First-principles data

Crystal  Functional  Remark  Result
4H-SiC with an a-ScO1.29N0.14 overlayer  r²SCAN with hybrid band edges  a learned potential made the glass; this method failed a lab check: barrier for electrons  conduction band offset (ScO1.29N0.14 minus 4H-SiC) 0.422 eV
cubic Ba2MgWO6 (110) on a monoclinic TiS3 (10-1) substrate  r²SCAN+rVV10 with HSE06 band edges  -  ΔEv (Ba2MgWO6 relative to TiS3) -2.01 eV; ΔEc (Ba2MgWO6 relative to TiS3) 1.19 eV